Simulation summary

Carbon-site phosphorus (next to 1 H) in ZnC$_4$H$_2$O$_4$ [C2/c, monoclinic] (1-in-16 replacement) was studied in BEEF-vdW (remark: doubtful: it includes the strain energy of another functional's geometry), where its substitutional energy equals 1.33 eV.
Nitrogen-site arsenic (site 2 of 8) in Zn$_3$In$_2$Ge$_3$N$_8$ [Pm, monoclinic] (1-in-16 replacement) was studied in GGA-PBEsol, where its substitutional energy equals 1.64 eV.
Within PET-OMat-S+D3(BJ) (machine-learned potential), antimony-site tellurium (site 1 of 2) in Ga$_7$As$_5$Sb$_2$ [Cm, monoclinic] (1-in-6 replacement) is found to have a substitutional energy of -0.16 eV.
Within SevenNet-l3i5 (machine-learned potential), V substituting for Ta in TaZn2Al5 [C2/m] (1 in 4) is found to have a substitutional energy of 0.42 eV.
Within r²SCAN, Si substituting for Al (13-fold site) in Mn3Al10 [P63/mmc] (1 in 20) is found to have a substitutional energy of 0.56 eV.
Indium-site nickel (site 1 of 3) in In$_7$Te$_{10}$ [R32, rhombohedral] (1-in-14 replacement) was studied in MACE-MPA-0 (machine-learned potential), where its substitutional energy equals 1.21 eV.
Zirconium-site yttrium in ZrO$_2$ [Pca2$_1$, orthorhombic] (1-in-8 replacement) was studied in HSE (remark: doubtful: it includes the strain energy of another functional's geometry), where its substitutional energy equals 2.64 eV.
Within mBEEF, oxygen-site arsenic (site 2 of 2) in Pb$_3$O$_4$ [P4$_2$/mbc, tetragonal] (1-in-16 replacement) (remark: doubtful: it includes the strain energy of another functional's geometry) is found to have a substitutional energy of 4.05 eV.
Se substituting for P in Y2Rh5P2 [P4/mmm] (1 in 8) was studied in r²SCAN, where its substitutional energy equals 1.27 eV.
Tellurium-site antimony in K$_2$HgTe$_2$ [Ibam, orthorhombic] (1-in-12 replacement) was studied in SevenNet-0 (machine-learned potential), where its substitutional energy equals 1.19 eV.
Within r2SCAN+D3(BJ), phosphorus-site arsenic in cristobalite-type PNO [I2$_1$2$_1$2$_1$, orthorhombic] (1-in-12 replacement) (remark: doubtful: it includes the strain energy of another functional's geometry) is found to have a substitutional energy of 3.37 eV.
Within GGA-PBEsol, hafnium-site gadolinium in HfSi$_2$ [C2/c, monoclinic] (1-in-10 replacement) is found to have a substitutional energy of 0.30 eV.
Mn substituting for Ir in IrO2 [P42/mnm] (1 in 8) was studied in r²SCAN, where its substitutional energy equals -2.94 eV.
Molybdenum-site hafnium in V$_2$MoCr [Fm$\bar{3}$m, cubic] (1-in-8 replacement) was studied in OFR2 (remark: doubtful: it includes the strain energy of another functional's geometry), where its substitutional energy equals 1.27 eV.
Se substituting for O (site 2 of 2) in ScAlO3 perovskite [Pnma] (1 in 24) was studied in r2SCAN+D3(BJ) (remark: doubtful: the cell isn't fully relaxed), where its substitutional energy equals 7.82 eV.
Chlorine-site tellurium (next to 6 Cs) in Cs$_3$Ag$_2$Cl$_3$Br$_2$ [Fmmm, orthorhombic] (1-in-9 replacement) was studied in MACE-MPA-0+D3(BJ) (machine-learned potential), where its substitutional energy equals 3.44 eV.
Within HSE, Al substituting for Si (site 2 of 4) in TiNi3Si8 [C2/m] (1 in 24) is found to have a substitutional energy of -0.90 eV.
Within HSE, boron-site fluorine (site 2 of 6) in Na$_3$B$_{20}$ [P2/m, monoclinic] (1-in-40 replacement) is found to have a substitutional energy of 0.77 eV.
Within GGA-PBEsol, Cu substituting for Be (site 2 of 2) in Be2SnSiAs4 [I-4] (1 in 10) is found to have a substitutional energy of 0.95 eV.
Within r2SCAN+rVV10, Ga substituting for Cu in CoPtPdCu [P4mm] (1 in 8) (remark: doubtful: it includes the strain energy of another functional's geometry) is found to have a substitutional energy of -1.46 eV.
Aluminum-site tin (next to 2 Ag and 10 Al) in AgAl$_7$ [Fm$\bar{3}$m, cubic] (1-in-28 replacement) was studied in LDA (remark: doubtful: it includes the strain energy of another functional's geometry), where its substitutional energy equals 0.64 eV.
Within HSE, iridium-site copper (site 1 of 3) in La$_2$TiIr$_4$Ge$_3$ [C222, orthorhombic] (1-in-12 replacement) (remark: doubtful: it includes the strain energy of another functional's geometry) is found to have a substitutional energy of 1.52 eV.
Pb substituting for Al in YGaAl2 [P4/mmm] (1 in 16) was studied in LDA (remark: doubtful: it includes the strain energy of another functional's geometry), where its substitutional energy equals 0.57 eV.
Within GGA-PBEsol, nickel-site silicon in B2 NiAl [Pm$\bar{3}$m, cubic] (1-in-16 replacement) is found to have a substitutional energy of 2.03 eV.
Magnesium-site zinc (14-fold site) in Ca$_2$Mg$_3$Y [P4/mmm, tetragonal] (1-in-12 replacement) was studied in vdW-DF-cx (remark: doubtful: it includes the strain energy of another functional's geometry), where its substitutional energy equals -0.20 eV.
Within PET-OMat-S+D3(BJ) (machine-learned potential), sulfur-site bismuth (site 2 of 3) in Mg$_2$Cd$_3$S$_3$Te$_2$ [Cm, monoclinic] (1-in-9 replacement) is found to have a substitutional energy of 2.61 eV.
Arsenic-site tin (site 2 of 2) in Cs$_2$As$_3$ [Fmmm, orthorhombic] (1-in-18 replacement) was studied in r²SCAN, where its substitutional energy equals 0.70 eV.
Silicon-site tin in HP3-SiS$_2$ (1-in-16 replacement) was studied in GGA-PBEsol, where its substitutional energy equals 1.05 eV.
Within r²SCAN, arsenic-site tellurium (site 3 of 5) in Ga$_6$PAs$_5$ [Pm, monoclinic] (1-in-10 replacement) (remark: doubtful) is found to have a substitutional energy of 1.20 eV.
Yttrium-site zirconium (14-fold site) in Y$_6$NiIn$_2$ [P$\bar{6}$2m, hexagonal] (1-in-18 replacement) was studied in HSE, where its substitutional energy equals 0.32 eV.
Within SG4, aluminum-site lead (site 1 of 3) in WAl$_5$ [P6$_3$22, hexagonal] (1-in-40 replacement) (remark: doubtful: it includes the strain energy of another functional's geometry) is found to have a substitutional energy of 2.39 eV.
Within r²SCAN, Ga substituting for In in Mg2Ag2In [P4/mbm] (1 in 6) is found to have a substitutional energy of 0.38 eV.